Computed values

* tetragonal barium zirconium titanium oxide Ba₂ZrTiO₆ [P4mm]: DFT-PBE a 5.802 Å, c-axis length 4.243 Å
* NiAs-type PtSb [P6₃/mmc]: DFT-PBE a 4.226 Å, c-axis length 5.537 Å; vs measured: a = 4.13, c = 5.47 Å (NiAs type, composition may deviate from nominal)
* monoclinic platinum nickel silicide Pt₃Ni₅Si₈ [Cm]: DFT-PBE a 11.66 Å, lattice parameter b 6.904 Å, c-axis length 5.348 Å
* SrMnSbF [P4/nmm]: DFT-PBEsol a 4.210 Å, c-axis length 9.369 Å